Cs2MgGe3Se8 (space group P212121, no. 19) by DFT-PBEsol → calculated least direct gap 1.47 eV; vs experimental value: band gap 2.04 eV (orthorhombic)
Ag8GeS6 (space group Pna21, no. 33), on the r2SCAN structure by r2SCANh → calculated least direct gap 1.54 eV; vs experimental value: band gap 1.39 eV (single crystal, photocurrent quantum yield spectra)
LaCuOTe (space group P4/nmm, no. 129) by HSEsol → calculated least direct gap 2.14 eV; vs experimental value: band gap 2.31 eV (P4/nmm, 298 K, bulk)
K2Si2O5 (space group Cc, no. 9) by HSE06+D3 → calculated least direct gap 6.32 eV